First-principles data

According to WC, Hf3SiO8 [P2/m] (at 3 GPa) has an electron effective mass of 0.61 m0.
At the PBEsol level, KHV2O6 [R3] (remark: doubtful) shows an electron effective mass of 2.99 m0.
At the PBEsol level, Li2NbAsO6 [R3] shows an electron effective mass of 1.11 m0.
According to r²SCAN, cubic In2Ge2O7 (+2% biaxial strain parallel to (001)) has an electron effective mass of 0.20 m0.
At the PBE level, ordered CuIn0.5Al0.5O2 [C2/m] ([100] axis strained uniaxially by -0.5%) shows an electron effective mass of 0.53 m0.
According to PBE, HfZr2SiO8 [P-4m2] has an electron effective mass of 0.41 m0.
At the MS2 level, TaNb2VO10 [Pm] shows an electron effective mass of 1.97 m0.
At the PBEsol+U level, RbKMnF4 [I4mm] shows an electron effective mass of 0.50 m0.
At the r²SCAN level, BaPbHfZrO6 [Pmmm] ([010] axis strained uniaxially by +1%) (remark: doubtful) shows an electron effective mass of 0.70 m0.
At the PBE level, ordered Sn0.5Ge1.5SiN4 [Imm2] (-2% biaxial strain parallel to (001)) shows an electron effective mass of 0.32 m0.
At the rVV10 level, AlB2N3 [R32] (at 1 GPa) (remark: doubtful) shows an electron effective mass of 0.71 m0.
According to PBE, HfGeSi2O8 [P3m1] has an electron effective mass of 0.64 m0.
At the PBE level, cubic perovskite CsPbBr3 (shear strain of +1.5% between the [001] and [110] directions) shows an electron effective mass of 0.23 m0.
At the GFN1-xTB (tight binding) level, MoSeS [C2/m] (+2% biaxial strain parallel to (100)) (remark: doubtful: it relaxed to a cell whose proportions differ from the given one's by over 8%) shows an electron effective mass of 0.84 m0.
According to LAK, BiGe2InTe5 [P3m1] (remark: doubtful: the gap is so narrow that the bands may be inverted) has an electron effective mass of 0.15 m0.
At the LDA level, NaBaZrTaO6 [F-43m] shows an electron effective mass of 0.44 m0.